DFT results

Q: What does ωB97M-V//ωB97X-D3(BJ) give for the gas-phase dissociation Sb(OMe)⁺ → Sb + OCH3⁺ (rearranged) (remark: not checked against measurements)?
A: The dissociation energy at 0 K is 1.94 eV.